DFT results

Formula  Symmetry  Theory  Remark  Result
MoRuHg  I4mm  PET-OMAD-S (machine-learned potential)  -  lowest ω_opt(Γ) (< 0 if imaginary) 91.12 cm^-1
Cs3Rb2LiSb2  R-3m  PBEsol  -  K0 12 GPa
GaAl2BAs4  R3m  PBEsol+D3(BJ)  doubtful: the gap is so narrow that the bands may be inverted  hole effective mass mh* harmonically averaged over directions 0.144 m0
tetragonal CaAuAl  P4/nmm  PET-MAD-S 1.6 (machine-learned potential)  -  ΔHf -0.71 eV/atom
AgGa3As2Te2  P-4m2  r²SCAN  without LO-TO splitting  highest phonon wavenumber at q = 0 (without LO–TO splitting) 258 cm^-1
Ti3Zn2Ge  P4/mmm  PBEsol  -  mean atomic volume 14.9 Å³/atom
hexagonal Zr4GaZnC2  P-6m2  HSE06  -  lowest ω_opt(Γ) (< 0 if imaginary) 55.02 cm^-1
tetragonal FrNa2AsO4  I-42m  TASK  -  electron band mass 0.49 m0